Within r2SCAN ΔSCF on r2SCAN+rVV10 geometries, a surface Pt atom (bonded to 9 Pt, and to O of the adsorbate; 0.1 Å above the adsorbate-free surface's top heavy atom; one of 5 alike) beside the adsorbed product of the step RuO4 → RuO3* + O* on uncovered (111) face of platinum (coverage 0.94 per nm²) (remark: its lab check passed, but had no case like this; the program warned about the relaxation's electronic state; the product may have lower forms) is found to have an E_B(Pt 4f7/2) (E_F = 0, calibrated to one experimental line) of 71.29 eV, a Pt 4f7/2 relative binding energy (substrate line set to zero) of 0.23 eV, a Pt 4f7/2 BE shift from the substrate line (initial-state part only) of 0.10 eV and a core-hole screening contribution to the Pt 4f7/2 BE shift relative to the substrate signal of 0.13 eV.